DFT results

At the HSE06 level, MnNpO4 in Cmmm shows a calculated minimum direct band gap of 0.76 eV.
According to r²SCAN, AlAu5In2 in Cm has an E_f of -0.20 eV/atom.
At the r²SCAN+U level, AgAuMnO4 in Imma shows an average Bader charge of Ag of 0.75 e, an average Bader charge of Mn of 1.98 e, an average Bader charge of Au of 1.14 e and an average Bader charge of O of -0.97 e.
According to r²SCAN, ordered Hf0.25Ti0.75As0.5P0.5 in P3m1 has a 400–700 nm absorption cross section per volume of a sphere in water in the small-particle limit of 13 μm²/μm³ and a 700–1350 nm absorption cross section per volume of a sphere in water in the small-particle limit of 5.4 μm²/μm³.
According to r²SCAN, LaAuZn2Ga in Imm2 has a 400–700 nm absorption cross section per volume of a sphere in water in the small-particle limit of 24 μm²/μm³ and a 700–1350 nm absorption cross section per volume of a sphere in water in the small-particle limit of 5.5 μm²/μm³.
According to r²SCAN, CrTiV in I4mm has a V_zz(Ti) of -1.36 ×10²¹ V/m², an electric field gradient asymmetry η at the titanium nucleus of 0.00, a magnitude of C_Q(Ti) of 8.11 MHz, a highest pure quadrupole resonance frequency of titanium of 1.74 MHz, a V_zz(V) of 1.29 ×10²¹ V/m² and an electric field gradient asymmetry η at the vanadium nucleus of 0.00.
At the r²SCAN+U+rVV10 level, CrF6H8N2 in P-3m1 shows a net magnetic moment μ of 0.12 Bohr magnetons per atom.
According to r²SCAN, CoNiRuTa in Pmmm has a saturation magnetization of 0.34 T and a spin polarization P at the Fermi energy of -51 %.
At the r²SCAN level, CaNi2P2Y in P-3m1 shows a compression modulus of 110 GPa.
At the r²SCAN level, AlFeGa2Ir2Ti3 in Amm2 shows a gallium 4s occupation number per atom of 1.2, a gallium 4s band centre (filled states only, Fermi level at zero) of -7.03 eV, a gallium 4p occupation number per atom of 2.5, a gallium 4p band centre (filled states only, Fermi level at zero) of -3.26 eV, an aluminum 3p occupation number per atom of 2.4 and an aluminum 3p band centre (filled states only, Fermi level at zero) of -3.24 eV.
According to r²SCAN+rVV10, ordered Cs0.5Rb0.5Li2As in Pmm2 has a calculated minimum direct band gap of 1.04 eV.
According to HSE06, MgZnNiF6 in P-31c has a calculated minimum direct band gap of 6.55 eV.
According to r²SCAN, Na3MoH8 in I-42m has a hole eff. mass (ab plane) of 16 m₀ and a hole effective mass along c of 24 m₀.
According to r²SCAN, LaRhZn in Pnma has a Fermi-level DOS projected onto La 5d orbitals (per eV per La atom) of 0.63, a Fermi-level DOS projected onto La 4f orbitals (per eV per La atom) of 0.085, a Fermi-level DOS projected onto Rh 4d orbitals (per eV per Rh atom) of 0.25 and a Fermi-level DOS projected onto Zn 3d orbitals (per eV per Zn atom) of 0.007.
At the r²SCAN+rVV10 level, KO4Rb6 in P63mc shows a (ρλ)_max (worst transport axis) of 181 ×10⁻¹⁶ Ω m² and a degree of transport spin polarisation of -100 %.
According to r²SCAN, MgHgSi2As4 in I-4 has a G of 33.5 GPa, a tensile modulus of 86.2 GPa, a Poisson's coefficient ν of 0.29, a crystal density of 5.09 g/cm^3, a B of 67.0 GPa and a universal anisotropy factor A_U of 0.72.
According to r²SCAN+rVV10, Cl3LiNaTl in P21/m has an electron effective mass m* of 0.91 m₀.
At the r²SCAN level, LaNb7O19 in P321 shows a V_zz(La) of -3.73 ×10²¹ V/m², an electric field gradient asymmetry η at the lanthanum nucleus of 0.00, a magnitude of C_Q(La) of 18.6 MHz and a highest pure quadrupole resonance frequency of lanthanum of 3.98 MHz.
According to r²SCAN, Al3CoGe2Y3 in P-62m has a germanium 4s occupation number per atom of 1.3, a germanium 4s band centre (filled states only, Fermi level at zero) of -9.15 eV, a germanium 4p occupation number per atom of 3.1 and a germanium 4p band centre (filled states only, Fermi level at zero) of -2.97 eV.
At the r²SCAN level, CoSi3Zr in Cmmm shows a (ρλ)_max (worst transport axis) of 45.1 ×10⁻¹⁶ Ω m².
According to r²SCAN+U, Cl5LiPuTl in C2/c has a Pu-projected spin moment magnitude from a calculation with spin-orbit coupling of 4.56 μB and a net μ_spin (SOC) of 4.86 μB per formula unit.
At the r²SCAN level, Yb2Zn(SO4)2(TeO3)2 in P-1 shows a C24 of -7.0 GPa, a C25 of 1.9 GPa, a C26 of 20.7 GPa, a C34 of -14.4 GPa, a C35 of -2.8 GPa and a C36 of 0.9 GPa.
According to HSE06, Br3In2K in I4/mmm has a calculated bandgap of 2.18 eV.
According to r²SCAN, AuC2InZr4 in P-6m2 has a R at λ = 450 nm of 44 %, a R at λ = 550 nm of 44 %, a R at λ = 633 nm of 47 % and a R at λ = 650 nm of 47 %.